DFT results

Compound; Case; Functional; Remark; Result
bare Mo(110); "reaction C5H13O2Si* + H2O → C5H14O3Si + H* at a full inhibitor layer of trimethoxy(propyl)silane (bound by Si(nPr)(OMe)3 → SiC5H13O2* + CH2O* + ½ H2; 2.0 per nm²), 1.54 nm² cell"; optB88-vdW//r2SCAN+rVV10; "r2SCAN+rVV10 missed its lab check on layers' densities and losses; a higher saddle may lie on the way; a lower path may exist"; "ΔE‡ (from the adsorbed state) 2.11 eV; energy of the transition state with respect to the separated reactants 1.63 eV"
rutile (001) TiO2/GeO2 SL; 1 and 1 cation planes in turn, stress-free, space group Cmmm, the ideal rutile cell's axes a ≤ b, single domain at 0 K and fixed strain; r2SCAN+rVV10 with PBEsol's Born charges and ε∞; "this method missed its lab check; undoped rutile TiO2 comes out much too soft"; "mean static dielectric constant ε_0 52.5; out-of-plane static dielectric constant 99.8; static dielectric constant along a 28.8; ε_b(0) 28.8; static ε_r along c 99.8"